DFT results

Crystal, Symmetry, Case, Theory, Result
hafnium(IV) telluride, "P-3m1, No. 164", under uniaxial strain of +1.2% in the [0001] direction, PBE+D3(BJ), lowest zone-center optical phonon frequency (negative if imaginary) 101.8 cm⁻¹
W6C5, C2/m, -, PBE, "density ρ 15.92 g/cc; mean nearest-neighbour (NN) spacing 2.155 Å; a 5.302 Å; lattice constant b 9.187 Å; lattice constant c 5.280 Å; ∠(a, c) of the conventional cell 109.4 degrees"